* LaMg2Al2 [I4/mmm]: DFT (r2SCAN) (remark: metallic, and in good metals electrons carry most of the heat) Pugh's ratio B/G 1.35, longitudinal acoustic velocity 5.72 km/s, transverse elastic wave velocity v$_t$ 3.49 km/s, Debye sound velocity v$_D$ 3.86 km/s, Debye temperature T$_D$ 397 K, minimum lattice contribution to the thermal conductivity 0.84 W/mK
* CeHCl$_2$ [P6$_3$/mmc]: r2SCAN+rVV10 VB1–VB2 splitting in the spin channel of the VBM 0.00 eV
* C22H24CuN4O4 [P-1]: hybrid DFT (HSE06) calculated bandgap 3.92 eV
* La$_5$InTe$_4$ [I4/m]: r2SCAN+rVV10 N(E$_F$) 0.45 per eV per atom
* K2TiSi6O15 [Cc]: hybrid DFT (HSE06) calculated bandgap 5.48 eV
* LaMgCu$_4$Al$_2$ [R-3m]: DFT (r2SCAN) 5d orbital population per La atom (occupied states) 2.3, La 5d-band center vs. E$_F$ (occupied states) -1.79 eV, 4f orbital population per La atom (occupied states) 0.1, La 4f-band center vs. E$_F$ (occupied states) -1.63 eV, 3d orbital population per Cu atom (occupied states) 9.7, Cu 3d-band center vs. E$_F$ (occupied states) -3.39 eV
* Mg$_6$Sb$_5$ [R-3c]: r2SCAN+rVV10 volume 28.1 Å^3/atom
* Sc$_2$MgAg$_6$ [C2/m]: DFT (r2SCAN) ħω_p 3.92 eV, r.m.s. Fermi speed 4.73 ×10⁵ m/s, ρ$_{0λ}$ product 16.8 ×10⁻¹⁶ Ω m², lowest plasma frequency ω$_p$ 3.42 eV, ħω_p (max) 4.55 eV, ρλ product along the best axis 12.7 ×10⁻¹⁶ Ω m²
* Ti4SnSbN2 [P-6m2]: DFT (r2SCAN) unscreened intraband plasma energy 4.61 eV, unscreened plasma energy (minimum over polarisation directions) 2.99 eV, energy of the lowest plasmon mode 15.78 eV, negative of the ratio of the real to the imaginary part of the permittivity at 633 nm 0.10, solar absorptance α$_s$ (opaque) 41 %, luminous transmittance T$_{lum}$ for a 10 nm thin film 26 %
* C$_{20}$H$_{18}$CdN$_8$O$_{10}$ [P-1]: r2SCAN+rVV10 hole effective mass at 2° from the b axis 4.6 m₀, effective mass of holes at 6° to the bc-plane normal 16 m₀, hole effective mass m$_h$* at 11° from the (001) normal 48 m₀
* Ba$_3$Cu$_2$Zn$_2$As$_4$ [P-3m1]: r2SCAN+rVV10 interband contribution to ε$_2$ at 0.5 eV 0.14, interband contribution to ε$_2$ at 0.75 eV 0.16, interband contribution to ε$_2$ at 1 eV 0.22, interband contribution to ε$_2$ at 1.25 eV 2.2, interband contribution to ε$_2$ at 1.5 eV 3.7, interband contribution to ε$_2$ at 2 eV 13
* Ba$_2$P$_2$Se$_6$ [R-3]: r2SCAN+rVV10 heat of formation -1.17 eV per atom
* KAgHgSe$_2$ [C2/m]: r2SCAN+rVV10 m$_e$* 0.17 m₀
* Sr$_3$IrGa [Pmmn]: DFT (r2SCAN) unscreened intraband plasma energy 3.01 eV, unscreened plasma energy (minimum over polarisation directions) 1.62 eV, energy of the lowest plasmon mode 10.04 eV, negative of the ratio of the real to the imaginary part of the permittivity at 633 nm 0.32, solar absorptance α$_s$ (opaque) 48 %, luminous transmittance T$_{lum}$ for a 10 nm thin film 45 %
* PbNpF$_6$ [Fm-3m]: r2SCAN+U magnitude of the Np spin magnetic moment with spin-orbit coupling 2.46 μ_B, net μ$_{spin}$ (SOC) 2.87 μB per formula unit
* CaLa$_2$O$_4$ [Pnma]: DFT (r2SCAN) bandgap (r2SCAN, SOC not included) 3.49 eV
* RbH$_3$As$_4$O$_{12}$ [P1]: DFT (r2SCAN) rubidium electric field gradient (V$_{zz}$) -2.08 ×10²¹ V/m², rubidium electric field gradient (EFG) asymmetry parameter 0.76, size of the Rb NMR quadrupolar coupling C$_Q$ 6.70 MHz, highest NQR transition frequency for Rb 3.66 MHz
* ScAgGa6 [Cmmm]: DFT (r2SCAN) reflectance at 450 nm 73 %, reflectance at 550 nm 76 %, reflectance at 633 nm 77 %, reflectance at 650 nm 77 %
* CaIr$_4$Si$_3$ [P4/mmm]: DFT (r2SCAN) optical absorption per unit volume of a small spherical particle in water between 400 and 700 nm 17 μm²/μm³, optical absorption per unit volume of a small spherical particle in water between 700 and 1350 nm 8.3 μm²/μm³
* SrCo$_2$Si [P6$_3$/mmc]: DFT (r2SCAN) unscreened intraband plasma energy 4.02 eV, unscreened plasma energy (minimum over polarisation directions) 0.17 eV, energy of the lowest plasmon mode 12.72 eV, solar absorptance α$_s$ (opaque) 50 %, luminous transmittance T$_{lum}$ for a 10 nm thin film 31 %, hyperbolic bandwidth 0.45 eV
* Mg$_{30}$CrVO$_{32}$ [P4/mmm]: r2SCAN+U heat of formation -2.97 eV per atom
* GdScGe [I4/mmm]: DFT (r2SCAN) mean imaginary part of the interband dielectric function from 800 to 2500 nm 15
* Ba$_2$La$_2$Ge$_4$O$_{13}$ [C2/c]: DFT (r2SCAN) stiffness coefficient c$_{44}$ 48.8 GPa, stiffness coefficient c$_{55}$ 31.5 GPa, stiffness coefficient c$_{66}$ 39.2 GPa, stiffness coefficient c$_{15}$ -13.3 GPa, stiffness coefficient c$_{25}$ 0.6 GPa, stiffness coefficient c$_{35}$ -4.1 GPa
* Y$_2$Ni$_2$Sn [Immm]: DFT (r2SCAN) 5p orbital population per Sn atom (occupied states) 3.2, Sn 5p-band center vs. E$_F$ (occupied states) -2.91 eV